We ran r²SCAN+rVV10 on BaYbCdSb$_{2}$ [#36] and found that its calculated density is 6.87 g/cm³, its energy above the lowest-energy combination of other phases is -28 meV/atom, its cohesive energy is 3.33 eV per atom and its DOS at E$_{F}$ is 0.26 per eV per atom. When RbSnF$_{3}$ [#59] is calculated with r²SCAN+rVV10, the net magnetic moment μ is 0.00 μB per atom. We ran r²SCAN+rVV10 on Li$_{3}$NbS$_{4}$ [#215] and found that its net magnetic moment μ is 0.00 μB per atom. We ran HSE06 hybrid DFT on Li$_{2}$BeC [#156] and found that its theoretical E$_{g}$ (direct) is 1.11 eV. We ran r²SCAN+rVV10 on Cs$_{2}$GeTeSe$_{2}$ [#12] and found that its net magnetic moment μ is 0.00 μB per atom. We ran r2SCAN meta-GGA on Mg$_{7}$HgTa$_{4}$O$_{18}$ [#143] and found that its r2SCAN high-frequency relative permittivity is 3.88. When SrSnF4 [P4/nmm] is calculated with HSE06 hybrid DFT, the theoretical electronic band gap is 4.52 eV. When FeZrS [#216] is calculated with r2SCAN meta-GGA, the static dielectric constant ε$_{0}$ is 39.1.